bare copper(100), HfCl4 adsorbed on a full inhibitor layer of (dimethylamino)trimethylsilane (bound by SiMe3(NMe2) → SiC5H14N* + ½ H2; 2.0 per nm²), supercell area of 1.01 nm² by r2SCAN+rVV10 (remark: it binds more strongly between the inhibitors) -> shortest distance from the molecule's Cl to the surface's Cu 2.38 Å, shortest distance from the molecule's Hf to an inhibitor's C 2.24 Å, height of the precursor's Hf above the undisturbed layer's top heavy atom -0.3 Å, net Bader charge of the adsorbed molecule -0.22 e